{"compound": "tetragonal Ca2Ni2O5 (calcium nickel oxide)", "space_group": "P4/mmm, #123", "system": "biaxial ε∥ = +3.6%, (110) plane", "method": "SG4", "density of states within about 0.2 eV of the Fermi energy [states/eV per atom]": 0.582, "strain energy [meV atom⁻¹]": 22.00, "average in-plane stress (tensile positive) [GPa]": 8.796}
{"compound": "orthorhombic C3H5N3O8", "space_group": "Cmc2_1, #36", "system": "at 4 gigapascals", "method": "rVV10", "remark": "doubtful", "me* [mₑ]": 6.42}
{"compound": "hexagonal Sn2ZnN (tin zinc nitride)", "space_group": "P6_3/mmc, #194", "method": "PBEsol", "E_f [eV/atom]": 0.32}
{"compound": "tetragonal intermetallic V2AuAl", "space_group": "I4/mmm, #139", "method": "LDA", "density of states within about 0.2 eV of the Fermi energy [states/eV per atom]": 0.748}
{"compound": "cubic intermetallic Cr3Pd", "space_group": "Pm-3n, #223", "method": "SevenNet-0 (machine-learned potential)", "C11 [GPa]": 351.9, "C12 [GPa]": 166.9, "C44 [GPa]": -15.68}
{"compound": "tetragonal C1 Se4 Y5", "space_group": "I4/m, #87", "method": "PBEsol", "remark": "without LO-TO splitting", "top zone-centre optical mode [cm-1]": 414}
{"compound": "orthorhombic intermetallic Fe10Ga5Sn", "space_group": "Immm, #71", "method": "WC", "remark": "doubtful: it includes the strain energy of another functional's geometry", "E_f [eV/atom]": -0.02}
{"compound": "monoclinic Cl1 P1 Se1", "space_group": "P2_1/m, #11", "method": "vdW-DF2", "hole eff. mass (directional harmonic avg.) [mₑ]": 1.331, "median optical transition energy [eV]": 3.340}
{"compound": "trigonal As1 C1 Co2 Cr4", "space_group": "P-3m1, #164", "system": "lattice parameters set to Cr4Zn2CAs values", "method": "PBEsol", "net magnetic moment μ [μ_B/atom]": 0.07}
{"compound": "FeCo3Pt3", "space_group": "R3m", "method": "EAM (force field)", "volume [Å^3/atom]": 12.7}
{"compound": "rhombohedral TiPt2S6 (titanium platinum sulfide)", "space_group": "R-3, #148", "system": "at 6 gigapascals", "method": "HSE06+D3", "me* [mₑ]": 0.84}
{"compound": "tetragonal Br5 Cs2 O1 Ta1", "space_group": "I4mm, #107", "system": "at 4.5 gigapascals", "method": "ωB97X", "calculated bandgap [eV]": 7.53}